{"compound": "pristine TiN(100)", "system": "surface Ti atom (bonded to 5 N, and to C of the adsorbate; level with the adsorbate-free surface's top heavy atom) beside intact adsorbed CO, adsorbed at a surface density of 0.86 × 10¹⁴ per cm²", "method": "r2SCAN+rVV10", "length of the Ti–N bond [Å]": 2.14, "substrate–adsorbate bond distance d(Ti–C) [Å]": 2.14}